First-principles data

BaIrO2 [Cmcm] | GGA-PBEsol | computed VBM–CBM gap: 0.00 eV
TaV2N3 [R32] | LDA (VWN) | computed VBM–CBM gap: 0.00 eV
CsAg2F3 [Immm] | GGA-PBEsol | computed VBM–CBM gap: 0.31 eV
InAl2N3 [P-3m1] | TASK | computed VBM–CBM gap: 3.88 eV
W3MoRu2 [P4/mmm] | HSE | computed VBM–CBM gap: 0.00 eV
TaN2F4 [P-1], [001] axis strained uniaxially by +1.5% | rVV10 | computed VBM–CBM gap: 0.00 eV
B2Al4P5As [P3m1], +1.5% biaxial strain in the (0001) plane | r²SCAN | computed VBM–CBM gap: 0.88 eV
Ge3Si7 [Imm2], +1% uniaxial strain along [010], other dimensions held | HSE | computed VBM–CBM gap: 0.96 eV [observed: Si0.70Ge0.30 (alloy, amorphous): optical gap = 1.5 eV (film, hydrogenated amorphous alloy)]
HfNiCuAl [F-43m] | SCAN | computed VBM–CBM gap: 0.00 eV
Cu3Si2 [R-3m], [0001], [1-100] shear strain component = +1.12% | vdW-DF2 | computed VBM–CBM gap: 0.00 eV
P2Se [P2_1/m] | r2SCAN+rVV10 | computed VBM–CBM gap: 0.30 eV
RbAuS [Cmcm], in the KAuS lattice | evGW0@PBEsol | computed VBM–CBM gap: 3.16 eV
KZn4Sb3 [P4/mmm] | HSE | computed VBM–CBM gap: 0.00 eV
CdSc2O4 [P-42m] | B3LYP | computed VBM–CBM gap: 4.45 eV
CsNaCdO2 [C2/m] | HSE | computed VBM–CBM gap: 2.69 eV
HgIn4As4S [R3m] | AM05 | computed VBM–CBM gap: 0.00 eV
Li8PoTe3 [Pm-3m] | HSE | computed VBM–CBM gap: 2.87 eV
YAgSi [P-62m] | LDA (VWN) | computed VBM–CBM gap: 0.00 eV
Sr2BiTaO6 [Fm-3m] | evGW0@r2SCAN | computed VBM–CBM gap: 3.48 eV
LiSr4B3N6 [Im-3m], in the LiCa4B3N6 lattice | HSE | computed VBM–CBM gap: 3.63 eV
ZnSiN2 [R3m] | DFT-LDA | computed VBM–CBM gap: 0.96 eV
GaAlNP [P3m1], [0001] axis strained uniaxially by +3% | HSE | computed VBM–CBM gap: 0.00 eV
HfGeO4 [P2_12_12] | HSE | computed VBM–CBM gap: 4.96 eV
SrMo2Si2C [P4/mmm] | BLYP | computed VBM–CBM gap: 0.00 eV